{"compound": "CuAlO2", "space_group": "R3m", "method": "RPA@r2SCAN", "remark": "doubtful: it includes the strain energy of another functional's geometry", "energy of formation [eV/atom]": -1.88}
{"compound": "Mg3Y3PtCuAl", "space_group": "P-6, #174", "method": "BEEF-vdW", "energy of formation [eV/atom]": -0.50}
{"compound": "CaCo2As2", "space_group": "I4/mmm, #139", "method": "hybrid DFT (HSE06)", "energy of formation [eV/atom]": -0.53}
{"compound": "Y4SbTe3", "space_group": "Cmmm", "method": "DFT (r2SCAN)", "energy of formation [eV/atom]": -1.54}
{"compound": "Sr2Cd3GaSn4", "space_group": "P-4m2", "method": "PET-MAD-S 1.6 (machine-learned potential)", "energy of formation [eV/atom]": -0.35}
{"compound": "C2H8ClNOSn", "space_group": "P-1, #2", "method": "r2SCAN+D3(BJ)", "energy of formation [eV/atom]": -0.22}
{"compound": "CaCoNiSi2", "space_group": "Imma, #74", "method": "hybrid DFT (HSE06)", "remark": "doubtful: it includes the strain energy of another functional's geometry", "energy of formation [eV/atom]": -0.50}
{"compound": "Sn2Si2SbPAs2", "space_group": "C2, #5", "method": "MS2", "remark": "doubtful: it includes the strain energy of another functional's geometry", "energy of formation [eV/atom]": 0.15}
{"compound": "AgIn5", "space_group": "P4/mmm, #123", "method": "WC", "remark": "doubtful: it includes the strain energy of another functional's geometry", "energy of formation [eV/atom]": 0.00}
{"compound": "Ge4SnS2Se3", "space_group": "R-3m, #166", "method": "PET-OMat-S (machine-learned potential)", "energy of formation [eV/atom]": -0.24}
{"compound": "MgNb2Pt4Zn", "space_group": "R-3m", "method": "DFT-PBEsol", "energy of formation [eV/atom]": -0.51}
{"compound": "Ir5Ag", "space_group": "P4/mmm", "method": "RPA@r2SCAN", "energy of formation [eV/atom]": 0.13}
{"compound": "Hf2S3Te", "space_group": "C2/m, #12", "method": "r2SCAN+rVV10", "remark": "doubtful: it includes the strain energy of another functional's geometry", "energy of formation [eV/atom]": -1.65}
{"compound": "Na2CoSnSe4", "space_group": "I-4", "method": "DFT-PBEsol", "energy of formation [eV/atom]": -0.53}
{"compound": "HoAs2O4Cl", "space_group": "P4/mmm, #123", "method": "DFT (r2SCAN)", "energy of formation [eV/atom]": -1.93}
{"compound": "TaSi2", "space_group": "Pnma, #62", "method": "MS0", "energy of formation [eV/atom]": -0.16, "expt.": "TaSi2 (C40, P6222): formation enthalpy -28 kcal/mol"}
{"compound": "Nb2AuAl3", "space_group": "R-3m, #166", "method": "DFT (r2SCAN)", "energy of formation [eV/atom]": -0.51}
{"compound": "ZrWSe4", "space_group": "P2/m, #10", "method": "revTPSS", "remark": "doubtful: it includes the strain energy of another functional's geometry", "energy of formation [eV/atom]": -0.78}
{"compound": "SrPd3Ge", "space_group": "Imma, #74", "method": "DFT-PBEsol", "energy of formation [eV/atom]": -0.60}
{"compound": "CoCu", "space_group": "Pm-3m, #221", "method": "RPA@PBEsol", "remark": "doubtful: it includes the strain energy of another functional's geometry", "energy of formation [eV/atom]": 0.25}
{"compound": "Ti2MoGe2Si4", "space_group": "C222, #21", "method": "DFT-PBEsol", "energy of formation [eV/atom]": -0.56}
{"compound": "Mn4GaGe3", "space_group": "R3, #146", "method": "DFT (r2SCAN)", "remark": "doubtful: it includes the strain energy of another functional's geometry", "energy of formation [eV/atom]": -0.06}
{"compound": "TiNiSi4", "space_group": "F222", "method": "DFT (LDA)", "remark": "doubtful: it includes the strain energy of another functional's geometry", "energy of formation [eV/atom]": -0.27}
{"compound": "SnPbSSe", "space_group": "Pmmn, #59", "method": "PET-OMat-S (machine-learned potential)", "energy of formation [eV/atom]": -0.48}